Calculated properties

DFT-PBEsol run on Al-doped rutile TiO2 with 2 Al replacing Ti and 1 O vacancy per 8 formula units, lowest arrangement found, (110) film strained 50% of the way to the lattice of SnO2, space group P1, the ideal rutile cell's axes a ≤ b, single domain at 0 K and fixed strain (remark: the same calculation in r2SCAN+rVV10 missed its lab check; functionals disagree on whether it's polar; the cell is polar, so this may be a frozen ferroelectric's response; its symmetry isn't settled; undoped rutile TiO2 comes out much too soft) finished: min. principal dielectric constant (static) = 31.5, middle eigenvalue of the static dielectric tensor = 50.1, static relative permittivity ε_r (maximum principal value) = 337
transition-state theory on rev-vdW-DF2//r2SCAN+rVV10 run on amorphous TiO2 with 4.1 OH per 100 Å² of surface, H2 adsorbed on a full inhibitor layer of butanethiol (bound by BuSH + OH* → C4H9S* + H2O; 2.7 per nm²), slab cell with a surface area of 1.46 nm² (remark: r2SCAN+rVV10 missed its lab check on layers' densities and losses; one patch of a glass that a learned potential made) finished: Arrhenius activation energy E_a,des for desorption of the intact molecule, T = 250 °C = 0.03 eV, lg(k_des/s⁻¹), molecular desorption, T = 150 °C = 12.5, lg(k_des/s⁻¹), molecular desorption, T = 250 °C = 12.6, lg(k_des/s⁻¹), molecular desorption, T = 350 °C = 12.6, lg(k_des/s⁻¹), molecular desorption, T = 450 °C = 12.6
DFT (r2SCAN) run on amorphous In-Ga-Zn oxide (In:Ga:Zn = 5:1:6), Zn atom (bonded to 3 O; to 4 O without the defect; 3.24 Å from the defect) at interstitial H (charge -1; as a hydroxyl; nearest metals Zn at 2.3 Å, Zn at 2.4 Å, In at 2.7 Å, In at 2.7 Å and In at 3.1 Å) (remark: such values missed their lab check; a learned potential made the glass; metals trap two of the electrons, and in HSE06 such forms are almost never as stable as charge +1; includes a lasting rearrangement of the glass) finished: C_Q (e²qQ/h) of ⁶⁷Zn = 19.1 MHz, η_Q = 0.81
ωB97M-V/C-PCM//B3LYP-D4 run on Ge–O bond scission in Ge(OH)3-OGe(OH)3, a molecular model of GeO2, via acidic hydrolysis with H3O⁺ in water, with 3 extra explicit water molecules and 1 M etchant, via an associative route other than the lowest route identified (remark: this method missed its lab check; probably too high, as the hydronium must stay beside the bond) finished: largest free energy barrier at 25 °C measured from the reactants or any preceding minimum = 66.8 kJ mol⁻¹
HSE06 ΔSCF on r2SCAN geometries run on indium zinc oxide (amorphous, 1 In per 2 Zn), O atom (neighbours In at 2.11 Å (which has 5 O), In at 2.14 Å (6 O), In at 2.14 Å (6 O), In at 2.27 Å (5 O)), no defects, quench #2 (remark: not checked against measurements; a learned potential made the glass) finished: ΔBE(O 1s) relative to the O mean in the defect-free film = 0.18 eV
r2SCAN on r2SCAN+rVV10 geometries run on (0001)-cut slab of B4 (wurtzite, P63mc) ZnO with 7 cationic layers and vacuum on both sides, pristine surface (remark: not checked against measurements; unsure, as the film's gap is nearly or fully closed in r2SCAN+rVV10) finished: vacuum level difference between the polar faces (positive minus negative) = -3.88 eV
scalar-relativistic r2SCAN run on isolated Ga⁰–Ga⁰ atom pair, in the lowest electronic state located finished: highest occupied orbital eigenvalue ε_H at 0.25 Å = -7.87 eV, highest occupied orbital eigenvalue ε_H at 0.3 Å = -7.05 eV, highest occupied orbital eigenvalue ε_H at 0.35 Å = -4.42 eV, highest occupied orbital eigenvalue ε_H at 0.4 Å = -4.14 eV, highest occupied orbital eigenvalue ε_H at 0.45 Å = -3.76 eV, highest occupied orbital eigenvalue ε_H at 0.5 Å = -2.96 eV
DFT-PBEsol run on molybdenum disilicide (I4/mmm, tetragonal), C11b lattice, tensile axis [100], 4 GPa isotropic pressure maintained, all other σ_ij relaxed, σ and ε taken from the pressurized state finished: true tensile stress at 1% strain = 3.80 GPa, true tensile stress at 2.5% strain = 9.22 GPa, true tensile stress at 5% strain = 17.5 GPa, true tensile stress at 7.5% strain = 24.6 GPa, true tensile stress at 10% strain = 30.6 GPa, true tensile stress at 12.5% strain = 35.6 GPa
HSE06-D3//r2SCAN+rVV10 run on Zr(NMe2)4 adsorbed on bare β-Ga2O3(010), molecular adsorbate, areal density 0.73 nm⁻² (remark: not checked against measurements; partly dissociated, with a bond stretched by over 18%; the surface is metastable, as it has a lower form; a bond of the surface opens) finished: adsorption energy, defined as E(adsorbate/surface) − E(surface) − E(free adsorbate) = -5.68 eV
HSE06 on r2SCAN+rVV10 geometries run on monoclinic (P21/c) Hf0.5Zr0.5O2 with Ca on 9.38% of the cation sites and compensating vacancies on 4.69% of the O sites, stress-free, one quasi-random Zr15Hf14Ca3O61 cell (remark: not checked against measurements) finished: calculated E_gap (counting any defect levels) = 5.22 eV
HSE06 on r2SCAN geometries run on amorphous mixed oxide of indium, gallium and zinc in the atomic proportions 2:1:3, O atom (bonded to 2 In and 2 Zn; 3.31 Å from the defect) at interstitial H (charge -1; as H on metal; nearest metals Ga at 1.7 Å, Zn at 2.0 Å, Zn at 2.4 Å, Zn at 2.8 Å and Zn at 3.2 Å) (remark: such values missed their lab check; a learned potential made the glass; usually not the lowest form at this charge) finished: nuclear quadrupole coupling constant C_Q of ¹⁷O = 3.53 MHz
HSE06 ΔSCF on r2SCAN+rVV10 geometries run on hydroxyl-terminated hexagonal La2O3(0001) with a surface OH density of 10.0 nm⁻², O atom (in ClMoO2; bonded to Mo) of the adsorbed product of the step O-H* + MoO2Cl2 → O-MoO2Cl* + HCl, adsorption density 0.83 nm⁻² (remark: its lab check passed, but had no case like this; one of several forms of this termination; the surface is metastable, as it has a lower form; the substrate's O line converged slowly; the product may have lower forms; a little less sure, as it converged slowly) finished: ΔE_B(O 1s) relative to the substrate line = 2.62 eV
hybrid DFT (HSE06) run on HfSiO4 (I41/amd), B on Si's site next to a vacancy of O, in its lowest form at each charge (remark: the supercell may bias an open shell's anisotropy; not checked against measurements) finished: slope of the defect formation energy versus biaxial strain in the (001) plane (tensile positive) for charge state 0 = 64 meV/%, strain derivative of the defect formation energy for uniaxial stress along [100] (tensile strain positive), charge state 0, minimum over defect orientations = 16 meV/%, rate of change of the formation energy with uniaxial-stress tensile strain along [100], q = 0, highest value over orientations = 45 meV/%
DFT (r2SCAN) run on indium gallium oxide (amorphous, 1 In per 5 Ga), In atom (with a share of the trapped electrons; neighbours O at 2.13, 2.14, 2.15, 2.24 and 2.49 Å; nearest metal Ga at 2.92 Å; 2.0 Å from the defect) at an O vacancy (charge 0; the missing O was bonded to 2 In and 2 Ga; nearest metals In at 2.0 Å, In at 2.0 Å, Ga at 2.1 Å, Ga at 2.5 Å and Ga at 3.1 Å) (remark: a learned potential made the glass) finished: change in atomic-sphere s occupancy Δn_s (same atom, with the defect minus without) = 0.08
RPBE//rev-vdW-DF2 run on SiH3 on the Co/Si-terminated (100) surface of CoSi (remark: the same calculation in rev-vdW-DF2 missed its lab check) finished: formation energy ΔE_f with respect to gaseous SiH4 and H2 = -0.65 eV
DFT-PBEsol run on Al substituting for Sc at the Σ5 (210)[001] symmetric tilt grain boundary in L1_2-Al3Sc, 1.12 nm² per antisite atom (remark: not checked against measurements) finished: embrittling potency per antisite atom in the Rice-Wang model, in the sign convention negative = embrittler and positive = cohesion enhancer, for the most stable site on either fracture surface = -0.47 eV
r2SCAN + one-dimensional multiphonon theory with HSE06 coupling run on alpha-alumina, antimony on the aluminum site, spin-polarized, total moment 0 μB at charge state 0 and 1 μB at charge state -1 (remark: from an extrapolated curve; such values missed their lab check badly, and real capture can be far faster) finished: direct MPE electron capture cross section at 300 K (initial charge 0) = 1.4e-16 cm²
transition-state theory with Eckart tunneling on PW6B95-D3(BJ)//ωB97X-D3(BJ) run on the gas-phase abstraction SiHCl3 + SiH3 → SiHCl2 + SiH3Cl finished: log10 of the high-pressure-limit rate constant (cm³ molecule⁻¹ s⁻¹) at 100 °C = -22.4, log10 of the high-pressure-limit rate constant (cm³ molecule⁻¹ s⁻¹) at 200 °C = -20.4, log10 of the high-pressure-limit rate constant (cm³ molecule⁻¹ s⁻¹) at 300 °C = -19.1, log10 of the high-pressure-limit rate constant (cm³ molecule⁻¹ s⁻¹) at 400 °C = -18.2
scalar-relativistic PBE0 run on pair of neutral Be and Cs atoms in vacuum, lowest state identified, spin-unrestricted SCF (remark: unlike r2SCAN's) finished: N↑ − N↓ at 0.5 Å separation = 1
rev-vdW-DF2 run on adsorbate-free Cu(111) surface, ordered monolayer of the phosphonic acid C12H11O3P (R-PO(OH)2 → RPO3H* + ½ H2, R = biphenyl-4-yl), surface density 3.64 molecules per nm², 1 in each cell finished: number of adsorbate–surface bonds averaged over the molecules = 2 per molecule, mean d(O_mol–Cu_surf) = 2.02 angstrom
PBE0-D3(BJ)//ωB97X-D3(BJ) run on gas-phase dissociative electron attachment e⁻ + AsH(NMe2) → AsH + NMe2⁻ (remark: not checked against measurements) finished: thermodynamic threshold energy at 0 K = 1.92 eV
RPBE//r2SCAN+rVV10 run on H-covered AlN(000-1), reaction Al(CH3)3(g) + H* → Al(CH3)2* + CH4(g) (exchange with a surface group; the molecule's C atom bonds to the surface group's H atom, and the rest of the molecule stays on the surface) at a surface N atom, H on three top atoms in four, 1.00 nm² cell (remark: not checked against measurements) finished: reactant adsorption energy (negative if bound) = -0.94 eV, ΔE_rxn from the separated reactants to the separated products = -0.97 eV, reaction energy from separated reactants to adsorbed products, before desorption = -0.93 eV, desorption energy of the gaseous product = -0.05 eV
transition-state theory on PBE0-D3(BJ) run on the gas-phase reaction ZrCp2Cl2 + H2O → ZrCp2Cl(OH) + HCl (remark: not checked against measurements; the saddle lies below the separated products; the barrier from the reactants' complex may be much higher) finished: log10 of the pseudo-first-order rate constant in s⁻¹ at 100 Pa of co-reactant and 200 °C = -0.7, log10 of the pseudo-first-order rate constant in s⁻¹ at 100 Pa of co-reactant and 300 °C = -0.3, log10 of the pseudo-first-order rate constant in s⁻¹ at 100 Pa of co-reactant and 400 °C = 0.1
DFT (r2SCAN) run on Al (Fm-3m), in biaxial tension in (100), equal strains in the plane, free along its normal finished: biaxial modulus in the linear elastic regime = 147 GPa
DD-RSH-CAM run on beta-Si3N4 (P63/m), interstitial As (remark: a lower state may be missing; this method missed its lab check) finished: (2+/+) defect level above the top of the valence band = 2.33 eV, (2+/+) defect level below the bottom of the conduction band = 4.55 eV, (+/0) defect level above the top of the valence band = 3.48 eV, (+/0) defect level below the bottom of the conduction band = 3.40 eV, (0/-) defect level above the top of the valence band = 3.91 eV, (0/-) defect level below the bottom of the conduction band = 2.97 eV
r2SCAN on HSE06 geometries run on beta-silicon carbide, carbon–silicon divacancy (Va_{C}–Va_{Si}), 3C polytype, charge 0, spin 1, about C3v symmetry, nucleus: Si with 4 C at 1.88 to 1.89 Å, 4.65 Å from the atom with the most spin, mean of 3 alike (remark: the isotropic part lacks core polarization) finished: ²⁹Si a_iso = -1.80 MHz, anisotropic ²⁹Si hyperfine constant b (A∥ = a + 2b) = -0.35 MHz
RPBE//rev-vdW-DF2 run on Ru(EtCp)(dmpd) adsorbed on Ru(0001) precovered with 0.6 dmpd per nm², 1.59 nm² cell, dmpd: 2,4-dimethylpentadienyl (remark: the same calculation in rev-vdW-DF2 missed its lab check on clean surfaces) finished: energy of adsorption (negative = exothermic) = 0.90 eV
r2SCAN+rVV10 run on (100)-oriented β-ZrF4 surface, reaction ZrBr2* + F* + SiBr4(g) → ZrBr3* + SiFBr3(g) at a top Zr atom (originally bonded to 6 F), A = 1.54 nm² per surface cell (remark: not checked against measurements; a state may be metastable) finished: reaction energy of ligand uptake = 0.09 eV
LDA + Landauer transport run on (30-32) twin interface in WC-type MoP (remark: the same calculation in r2SCAN missed its lab check on pure metals' clean boundaries; its magnetic state is unsure) finished: specific resistance = 2.46 fΩ m², average electron reflection coefficient = 62.3 %, area-normalised Landauer conductance, G/A = 0.2530 ×10¹⁵ S/m²
LDA on r2SCAN+rVV10 geometries run on short-circuited Mo(110)/Pca2_1-Hf0.5Zr0.5O2(001)/Mo(110) heterostructure, 8 cation planes thick, ordered alloy, bcc Mo strained to fit the film, abrupt single-domain model, polarization counted from cubic fluorite, polarized from bottom to top, with one O vacancy in the outermost layer at the bottom interface, one per 79 Å², neutral cell (remark: not checked against measurements) finished: vacancy formation energy E_f (O2 reference at 0 K, no correction) = 4.65 eV
DFT-PBEsol run on La- and Ta-codoped o-HfO2 (Pca2₁), La at 6.25% and Ta at 6.25% of the cation sublattice, (001)-oriented film at +2% biaxial strain, single Hf28La2Ta2O64 special quasirandom structure (remark: not checked against measurements) finished: mean static relative permittivity at constant strain = 27.7, static dielectric constant normal to the film at fixed strain = 27.2, tr(ε_∞)/3 = 5.18, static dielectric constant along the long a axis at fixed strain = 22.9, ε_22(0), electronic plus ionic, at fixed strain = 33.0, ε_33^S (static, polar axis c) = 27.2
hybrid DFT (HSE06) run on S on Se's site in free-standing monolayer 1T-SnSe2 (remark: such sites, shapes and spins missed their lab check) finished: net spin magnetic moment (q = +2) = 0.0 μB, shortest S–Sn interatomic distance at charge +2 = 2.55 angstrom, Bader net charge on sulfur in charge state +2 = -0.84 e, net spin magnetic moment (q = 0) = 0.0 μB, shortest S–Sn interatomic distance at charge 0 = 2.59 angstrom, Bader net charge on sulfur in charge state 0 = -0.88 e